Simulation summary

| Formula | Symmetry | System | Method | Remark | Result |
|---|---|---|---|---|---|
| Ru(CO)$_2$(NH$_3$)⁻ + CO channel of dissociative attachment to Ru(CO)$_3$(NH$_3$) in the gas phase | - | - | CCSD(T)//ωB97X-D3(BJ) | not checked against measurements; some of this molecule's thresholds have a large triples correction | minimum energy thermochemically required for the reaction at 0 K 0.91 eV |
| In-Zn-O in the amorphous phase (In:Zn at. ratio 1:3) | - | Zn atom (neighbours O at 1.87, 1.89 and 1.90 Å; nearest metal Zn at 2.72 Å; 3.52 Å from the defect) at interstitial H (charge +1; as a hydroxyl; nearest metals Zn at 2.3 Å, Zn at 2.5 Å, In at 2.6 Å, In at 2.9 Å and Zn at 2.9 Å) | HSE06 ΔSCF on r²SCAN geometries | not checked against measurements; a learned potential made the glass; includes a lasting rearrangement of the glass; without the cell's charged background, about 0.2 eV higher per unit of positive charge | Zn 2p binding energy relative to the average for zinc in the defect-free film 0.67 eV |
| reaction MoCp(CO)2(NO)* → Mo(CO)2(NO)* + (Cp)* on Mo(110) precovered with 4.6 NH per nm² | - | 1.75 nm² cell | optB88-vdW//rev-vdW-DF2 | the same calculation in rev-vdW-DF2 missed its lab check on clean surfaces' barriers; the barrier may be far too high, as the path may not begin at the reactant's lowest pose; DFT didn't follow the whole path; the clean surface's value is doubtful | ΔΔE_TS (covered − clean, each vs. gas phase) 0.63 eV |
| TiN(001)/a-ZrO$_2$/TiN(001) stack with 5.2 extra O atoms per nm² | - | Ti atom (bonded to 1 O at 1.97 Å and 5 N at 2.10 to 2.15 Å; 2.0 Å from the defect's centre; in the electrode's outer plane) at an O vacancy (2.0 Å into the amorphous ZrO2 from the electrode's outer plane) in a stack | LAK ΔSCF on r²SCAN geometries | atoms' shifts narrowly missed their lab check; one small model of the interface; includes a wider rearrangement of the stack; atoms move off their sites; the defect has rebonded away from its first site | ΔBE (Ti 2p, same atom, with defect minus without) -0.13 eV |
| gaseous acnac | - | name: the neutral radical of the 4-methylamino-3-penten-2-onato ligand | binary-encounter-Bethe (BEB) theory on G0W0 levels//ωB97X-D3(BJ) | not checked against measurements | electron energy at the ionization cross section maximum 78 eV |
| OH⁻(aq) with N(CH$_3$)$_4$⁺(aq) cleaving the Si-Si bond of Si(OH)$_2$-Si on an edge of a ten-atom silicon cluster capped with H modelling a (100) surface | - | 3 further explicit waters, etchant at 1 mol/L, its parts already together, associative path | B3LYP-D4/C-PCM | this method missed its lab check | Gibbs energy change at 25 °C on going from the structure at the foot of the ωB97M-V barrier to the one at its top 69.9 kJ mol⁻¹ |
| Q³ α-cristobalite SiO$_2$(101) surface (4.9 SiOH nm⁻²) | - | band of the O-H stretch of weakly hydrogen-bonded OH bonded to Hf and Si (one mode per cell) at the reacting site after the step Ga-O-H* + HfCl4 → Ga-O-HfCl3* + HCl (earlier: GaMe3 binds at O-H and loses Me as CH4, then H2O replaces the grafted group's Me with OH, releasing CH4 (twice)), 1.6 nm² cell | DFT-PBEsol | such values missed their lab check in r2SCAN+rVV10; another conformer than in r2SCAN+rVV10; the product may have lower forms | harmonic frequency ω 3367 cm^-1 |
| rutile SnO$_2$ | - | carbon replacing oxygen ($\mathrm{C_{O}}$), net spin 1 μB at charge +3 and 0 μB at charge +2 | HISS | it has rearranged away from the named sites; the same atoms are lower as another defect; a lower electronic state was found; one vibration describes it poorly; such values missed their lab check | Huang-Rhys parameter for charge state +3, from the relaxed geometry of charge state +2 46; effective harmonic phonon energy of the q = +3 potential energy curve in the +3/+2 configuration coordinate diagram 52 meV; Huang-Rhys parameter for charge state +2, from the relaxed geometry of charge state +3 74; effective harmonic phonon energy of the q = +2 potential energy curve in the +3/+2 configuration coordinate diagram 23 meV |
| the reaction SiH2I2* → SiH2I* + I* on Si-terminated NiSi2(111) precovered with 8.7 Cl per nm² | - | 1.15 nm² cell | rev-vdW-DF2 | this method missed its lab check on clean surfaces' barriers; the barrier may be too high, as the path starts above the reactants' lowest state; the surface itself rearranges; the layer rearranges into a higher form than its reference, and a lower one may exist; it binds differently on the clean surface | ΔΔE_TS (covered − clean, each vs. gas phase) 2.37 eV |
| 3-atom titanium cluster on oxygen-covered W(110) (1/2 monolayer, three-fold hollows, 2×1) | - | lowest form found, including any reaction with the surface | r²SCAN+rVV10 | this method missed its lab check; may include a change of the surface itself; it reacts with the surface, and a lower structure may well be missing | energy released per atom when isolated adatoms aggregate into the cluster (positive if exothermic) 0.91 eV; formation energy per metal atom (reference: bulk metal) -1.12 eV; energy released per atom on forming the adsorbed cluster from free gas-phase atoms (positive if exothermic) 5.99 eV |
| transition state of the gas-phase ligand exchange V(N(CH3)2)4 + Si2H6 → VH(N(CH3)2)3 + CH3N(CH3)SiH2SiH3 | - | doublet path | ωB97X-D3(BJ) | - | interatomic distance R(Si-N) of the incipient bond 1.93 Å; MBO of the forming Si–N bond 0.62 |
| Ni | Fm-3m | free-standing 0.49 nm thick (110) film, 4 atomic layers | RPBE on rescaled PBEsol geometries | not checked against measurements | excess energy with respect to bulk at 0 K 0.566 eV/atom; (E − E$_{bulk}$)/A at 0 K (A the nominal surface area) 2.03 J/m^2 |
| reaction TiCpCl3* → TiCpCl2* + Cl* on Al-terminated Al3Ti(110) precovered with 17.1 H per nm² | - | 1.4 nm² cell | optB88-vdW//rev-vdW-DF2 | the same calculation in rev-vdW-DF2 missed its lab check on clean surfaces' barriers; the layer rearranges into a higher form than its reference, and a lower one may exist; the search may have missed a lower arrangement of the layer; it binds differently on the clean surface | ΔΔE_TS (covered − clean, each vs. gas phase) -0.24 eV |
| amorphous ZrO$_2$ film on amorphous Al$_2$O$_3$ | - | Zr atom (bonded to 6 O at 1.94 to 2.64 Å; 2.1 Å from the defect's centre; 4.6 Å into the amorphous ZrO2 from the interface) at an O vacancy (charge +1; spin moment 1 μB; 5.7 Å into the amorphous ZrO2 from the interface) in a stack | PBEsol ΔSCF on HSE06 geometries | atoms' shifts narrowly missed their lab check; one small model of the interface | zirconium 3d chemical shift excluding final-state screening, referred to the average photoemission line inside the amorphous ZrO$_2$ film without the defect -0.02 eV |
| the reaction Co(PF3)4* → Co(PF3)3* + PF3* on Co(0001) | - | - | harmonic transition-state theory on rev-vdW-DF2 | this method missed its lab check on barriers | log10 of the forward rate constant in s⁻¹ at 200 °C 7.6; log10 of the forward rate constant in s⁻¹ at 300 °C 8.5; log10 of the forward rate constant in s⁻¹ at 400 °C 9.2 |
| wurtzite GaN | P63mc | Cd on Ga's site next to Mg on Ga's site, charge -1, spin 1/2, about Cs symmetry, nucleus: Cd with 4 N at 2.14 to 2.25 Å, part of the defect, 2.25 Å from the atom with the most spin | r²SCAN on HSE06 geometries | the isotropic part lacks core polarization | isotropic hyperfine parameter a(¹¹¹Cd) 340 MHz; axial hyperfine parameter b of ¹¹¹Cd (defined by A∥ = a + 2b) -45.1 MHz |
| Ge | Fd-3m | Cr on Ge's site at the Lomer edge dislocation, Burgers vector 1/2⟨110⟩, line along ⟨110⟩, glide plane (001), core structure: 5/7 ring, one defect per 16.1 Å of line | DFT-r2SCAN | the crystal between the cell's cores is strongly sheared | distance between Cr and its closest neighboring atom at the core, charge -2 2.54 Å; Löwdin atomic charge of Cr at the dislocation core (defect charge state -2) 0.81 e; Hirshfeld magnetic moment of Cr at the dislocation core in charge state -2 3.84 μ_B; distance from the dislocation core center to the most stable site, q = -2 2.7 Å; excess Voronoi volume of its most stable site in the clean dislocation core, for charge state -2 22.3 % |
| reactant complex of the gas-phase abstraction Ru(cod)(CO)3 + OH → Ru(cyclo[CH2CH2CHCHCH2CHCHCH])(CO)3 + H2O | - | doublet; cod: 1,5-cyclooctadiene | r²SCAN-D4//ωB97X-D3(BJ) | not checked against measurements | relative enthalpy ΔH at 298 K (isolated reactants taken as zero) -131.0 kJ mol⁻¹ |
| bare diamond(001) surface, 2×1 reconstructed | - | neutral Si atom on C's site, 1.01 nm² cell | RPBE//r²SCAN+rVV10 | r2SCAN+rVV10 missed its lab check; a structure isn't fully relaxed; its electronic state is in doubt | ΔE(9→4) under a dimer row, negative when favorable 1.37 eV |
| amorphous In-Zn oxide (In:Zn = 2:1) | - | Zn atom (bonded to 4 O; 3.10 Å from the defect) at two interstitial H from a split H2 (charge 0; as one H on metal and a hydroxyl; the metals nearest to either H are Zn at 1.7 Å, In at 2.1 Å, In at 2.6 Å, In at 2.8 Å and In at 2.9 Å) | HSE06 on r²SCAN geometries | such values missed their lab check; a learned potential made the glass; the sign means little, as η is near 1 | ⁶⁷Zn quadrupolar coupling constant C_Q -17.8 MHz |
| OH-terminated amorphous Ta$_2$O$_5$ (4.7 OH nm⁻²) | - | N atom (in C8H20N2OTa; bonded to C and Ta) of the adsorbed product of the step O-Ta(NtBu)(NEt2)2* + H2O → O-Ta(NtBu)(NEt2)(OH)* + HNEt2 (earlier: Ta(NtBu)(NEt2)3 binds at O-H and loses NEt2 as HNEt2), coverage 0.79 per nm² | r²SCAN ΔSCF on r²SCAN+rVV10 geometries | its lab check passed, but had no case like this; one small patch, and a learned potential made the glass; the surface is metastable, as it has a lower form; the product may have lower forms | N 1s core ionization energy (relative to the vacuum level of the surface with no adsorbate, calibrated using one experimental peak) 401.63 eV |
| GaP | F-43m | O on P's site at the Ga core of the Lomer edge dislocation, Burgers vector 1/2⟨110⟩, line along ⟨110⟩, glide plane (001), core structure: 5/7 ring, one defect per 15.4 Å of line | DFT-r2SCAN | this method missed its lab check in Si; includes the potential of a charged line, which depends on the cell; the crystal between the cell's cores is strongly sheared | segregation energy to the dislocation for charge state +1, sign chosen so that positive means attraction 1.88 eV |
| the reaction Ru(C2H5)Cp(CO)2* → RuCp(CO)2* + C2H5* on Ru(10-15) precovered with 8.9 CO per nm² | - | 1.69 nm² cell | harmonic transition-state theory on rev-vdW-DF2 | this method missed its lab check on clean surfaces' barriers; the barrier may be far too high, as the path may not begin at the reactant's lowest pose; may be too fast, as any rise to the separated fragments isn't counted | log10 of the forward rate constant in s⁻¹ at 200 °C 3.8; log10 of the forward rate constant in s⁻¹ at 300 °C 5.6; log10 of the forward rate constant in s⁻¹ at 400 °C 6.9 |
| ScN | Fm$\bar{3}$m, cubic | in shear on (001) along [110], other stresses relaxed | DFT-r2SCAN | past the first instability in r2SCAN | interatomic distance of the most elongated Sc-N neighbor pair at 21% applied shear strain 2.362 Å; interatomic distance of the most elongated Sc-N neighbor pair at 24.5% applied shear strain 2.410 Å; interatomic distance of the most elongated Sc-N neighbor pair at 28% applied shear strain 2.467 Å; interatomic distance of the most elongated Sc-N neighbor pair at 31.5% applied shear strain 2.533 Å |
| the reaction Si3H8* → SiH3SiH2* + SiH3* on Ni/Si-terminated NiSi(111) precovered with 1.9 Me-amd per nm² | - | 1.54 nm² cell, Me-amd: N,N'-dimethylacetamidinate | rev-vdW-DF2 | not checked against measurements; the layer rearranges into a higher form than its reference, and a lower one may exist; an adsorbed state may be short-lived; it may split as it lands; the search may have missed a lower arrangement of the layer | reaction energy E$_{rxn}$, non-interacting separate adsorbates -1.29 eV |
| Au(111) (clean surface) | - | ordered monolayer of the sulfonic acid C8H18O3S (R-SO3H → RSO3* + ½ H2, R = octyl), 4.58 molecules per nm², 1 per cell | optB88-vdW on rev-vdW-DF2 geometries | this kind of calculation missed its lab check; such changes were mostly too negative; noisy by about 0.05 eV; without the herringbone reconstruction | work-function modification Δϕ due to the coating -1.46 eV |
| ferroelectric Pca2_1 Hf$_{0.5}$Zr$_{0.5}$O$_2$(001) film sandwiched between Ti-terminated TiN(111) electrodes under short-circuit conditions | - | 8 cation planes thick, ordered alloy, rock-salt TiN strained to fit the film, abrupt single-domain model, polarization counted from cubic fluorite, with 1/2 O removed and 1/2 F added for each outermost cation at its top interface, polarized away from the top interface | TASK on r²SCAN+rVV10 geometries | the same calculation in HSE06 missed its lab check; the film became distorted at an interface | E$_C$ − E$_F$ at the interface that the polarisation points away from 1.13 eV; Φ$_n$ (P pointing toward the interface) 0.53 eV; E$_F$ − E$_V$ at the interface that the polarisation points away from 4.18 eV; hole Schottky barrier height with polarization pointing toward the interface 4.78 eV |
| AlOs | Pm$\bar{3}$m, cubic | potassium diffusion via vacancies, on Os's site, paired with a vacancy of Os | RPBE on r²SCAN geometries | not checked against measurements; an upper bound; activation energies built on it missed their lab check | 3D migration barrier 3.00 eV; highest transition-state energy among the impurity hops, referenced to the ground-state impurity–vacancy complex 0.29 eV |
| β-Si3N4(0001) with 6.0 F and 6.0 NH per nm² | - | Cl atom (bonded to Ta; Cl-Ta 2.24 Å) of intact adsorbed TaCl5, coverage 0.67 per nm² | PBEsol ΔSCF on r²SCAN+rVV10 geometries | not checked against measurements | core-level Cl 2p3/2 binding-energy shift relative to Cl bonded to Ta in gaseous TaCl$_5$, a mean over 5 such atoms -0.47 eV |
| monoclinic ZrO$_2$ | - | nitrogen replacing oxygen ($\mathrm{N_{O}}$), on the O site with 3 Zr neighbours at a mean 2.09 Å, net spin 0 μB at charge +1 and 1 μB at charge 0 | DD-r²SCAN | one charge is never the lowest (negative U) | (+1/0) defect level above the top of the valence band 2.12 eV; (+1/0) defect level below the bottom of the conduction band 3.89 eV |
| bixbyite Y$_2$O$_3$ | - | zinc replacing yttrium ($\mathrm{Zn_{Y}}$), on the Y site with 6 O neighbours at a mean 2.28 Å, net spin 1 μB at charge 0 and 0 μB at charge -1 | DD-r²SCAN | the same atoms are lower as another defect; the host also self-traps holes; such values missed their lab check | PL band width W(0 K) for hole capture by the -1 state 0.49 eV |
| reactant complex for gas-phase abstraction from HfI$_4$ by GeH$_3$ to give HfI$_3$ and GeH$_3$I | - | doublet | r²SCAN-D4//ωB97X-D3(BJ) | not checked against measurements; strong spin-orbit coupling is left out | relative enthalpy ΔH at 298 K (isolated reactants taken as zero) -29.3 kJ mol⁻¹ |